Q: What does HSE06 give for a N vacancy (V_N) in β-Si3N4 (N site with 3 Si ligands, mean bond length 1.74 Å, net spin moment 0 μB when the charge is -1 and 1 μB when it is -2, metastable geometry at charge -2) (remark: such values missed their lab check)?
A: The relaxation energy (charge -1, from the geometry of charge -2) is 0.87 eV, the Huang Rhys factor (charge -1, from the geometry of charge -2) is 13, the effective phonon energy (charge -1, along the -1/-2 configuration coordinate) is 59 meV, the relaxation energy (charge -2, from the geometry of charge -1) is 0.77 eV, the Huang Rhys factor (charge -2, from the geometry of charge -1) is 12 and the effective phonon energy (charge -2, along the -1/-2 configuration coordinate) is 56 meV.

Q: What does HISS give for Ni at the Al position (Ni_Al) in w-AlN (total spin moment of 2 μB in the +1 charge state and 3 μB in the 0 charge state) (remark: such values missed their lab check)?
A: The relaxation energy (charge +1, from the geometry of charge 0) is 0.58 eV, the Huang Rhys factor (charge +1, from the geometry of charge 0) is 9.1, the effective phonon energy (charge +1, along the +1/0 configuration coordinate) is 52 meV, the relaxation energy (charge 0, from the geometry of charge +1) is 0.64 eV, the Huang Rhys factor (charge 0, from the geometry of charge +1) is 9.5 and the effective phonon energy (charge 0, along the +1/0 configuration coordinate) is 57 meV.

Task: estimate the HISS result for S at the O position (S_O) in monoclinic HfO2 in P21/c (O site with Hf coordination number 3 and average bond distance 2.08 Å, supercell moment 1 μB for charge +1, 0 μB for charge 0) (remark: it has rearranged away from the named sites; one charge is never the lowest (negative U); such values missed their lab check).
Answer: relaxation energy (charge +1, from the geometry of charge 0) 1.14 eV, Huang Rhys factor (charge +1, from the geometry of charge 0) 31, effective phonon energy (charge +1, along the +1/0 configuration coordinate) 31 meV, relaxation energy (charge 0, from the geometry of charge +1) 1.58 eV, Huang Rhys factor (charge 0, from the geometry of charge +1) 40 and effective phonon energy (charge 0, along the +1/0 configuration coordinate) 36 meV

Task: estimate the HSE06 result for W at the In position (W_In) in monoclinic InGaZnO4 in P2/m (cation-ordered structure, In site coordinated by 6 O, average distance 2.19 Å, total magnetic moment 1 μB for q = +2 and 2 μB for q = +1) (remark: such values missed their lab check).
Answer: relaxation energy (charge +2, from the geometry of charge +1) 0.93 eV, Huang Rhys factor (charge +2, from the geometry of charge +1) 20, effective phonon energy (charge +2, along the +2/+1 configuration coordinate) 42 meV, effective phonon energy (charge +1, along the +2/+1 configuration coordinate) 41 meV and emission width at 0 K (hole capture at charge +1) 0.49 eV

Task: estimate the r²SCAN result for Se at the O position (Se_O) in α-quartz SiO2 (spin-polarized, total moment 1 μB at charge state -1 and 0 μB at charge state -2, not the lowest-energy structure but a metastable one at charge state -2) (remark: one charge is never the lowest (negative U); it has rearranged away from the named sites; one charge would lose its carrier to a band; such values missed their lab check).
Answer: relaxation energy (charge -1, from the geometry of charge -2) 3.24 eV

Task: estimate the DD-r²SCAN result for C on Si's site next to interstitial H in 4H-SiC in P63mc (on the hexagonal site of Si, net spin 0 μB at charge +1 and 1 μB at charge 0, in a metastable form at charge +1) (remark: such values missed their lab check).
Answer: relaxation energy (charge +1, from the geometry of charge 0) 0.35 eV, Huang Rhys factor (charge +1, from the geometry of charge 0) 4.1, effective phonon energy (charge +1, along the +1/0 configuration coordinate) 80 meV, relaxation energy (charge 0, from the geometry of charge +1) 0.34 eV, Huang Rhys factor (charge 0, from the geometry of charge +1) 4.0 and effective phonon energy (charge 0, along the +1/0 configuration coordinate) 78 meV

Task: estimate the DD-r²SCAN result for interstitial O (O_i) in alpha-Al2O3 (total spin moment of 1 μB in the -1 charge state and 0 μB in the -2 charge state) (remark: one charge is never the lowest (negative U); such values missed their lab check).
Answer: relaxation energy (charge -1, from the geometry of charge -2) 3.05 eV, Huang Rhys factor (charge -1, from the geometry of charge -2) 62, effective phonon energy (charge -1, along the -1/-2 configuration coordinate) 46 meV, relaxation energy (charge -2, from the geometry of charge -1) 3.23 eV, Huang Rhys factor (charge -2, from the geometry of charge -1) 59 and effective phonon energy (charge -2, along the -1/-2 configuration coordinate) 51 meV

Q: What does r²SCAN give for Mn at the Ga position (Mn_Ga) in beta-Ga2O3 in C2/m (Ga site with O coordination number 6 and average bond distance 2.00 Å, supercell moment 4 μB for charge 0, 5 μB for charge -1) (remark: such values missed their lab check)?
A: The relaxation energy (charge 0, from the geometry of charge -1) is 1.23 eV, the Huang Rhys factor (charge 0, from the geometry of charge -1) is 24, the effective phonon energy (charge 0, along the 0/-1 configuration coordinate) is 46 meV and the effective phonon energy (charge -1, along the 0/-1 configuration coordinate) is 40 meV.

Task: estimate the HSE06 result for a S–Ni defect pair (S_Si–Ni_i) in c-Si (spin-polarized, total moment 0 μB at charge state 0 and 1 μB at charge state -1, not the lowest-energy structure but a metastable one at charge state 0) (remark: it has rearranged away from the named sites; such values missed their lab check).
Answer: relaxation energy (charge 0, from the geometry of charge -1) 0.11 eV, Huang Rhys factor (charge 0, from the geometry of charge -1) 5.3, effective phonon energy (charge 0, along the 0/-1 configuration coordinate) 21 meV, relaxation energy (charge -1, from the geometry of charge 0) 0.11 eV, Huang Rhys factor (charge -1, from the geometry of charge 0) 5.3 and effective phonon energy (charge -1, along the 0/-1 configuration coordinate) 21 meV

Task: estimate the HISS result for Mn on Ga's site next to a vacancy of Ga in wurtzite GaN in P63mc (net spin 1 μB at charge +2 and 2 μB at charge +1) (remark: the spin is unsure; may be a broken-symmetry spin state; such values missed their lab check).
Answer: relaxation energy (charge +2, from the geometry of charge +1) 0.75 eV, Huang Rhys factor (charge +2, from the geometry of charge +1) 18, effective phonon energy (charge +2, along the +2/+1 configuration coordinate) 36 meV, relaxation energy (charge +1, from the geometry of charge +2) 0.74 eV, Huang Rhys factor (charge +1, from the geometry of charge +2) 18 and effective phonon energy (charge +1, along the +2/+1 configuration coordinate) 37 meV